DFT results

Compound & Symmetry & System & Theory & Remark & α at 589 nm with spin–orbit interaction [per μm] \\
\hline
RaTeI & P4bm & gap: HSE06, wavelength: 589, thickness: 500 & r2SCAN with spin-orbit coupling, by independent particles and with the shift to HSE06's gap & rough & 34.12 \\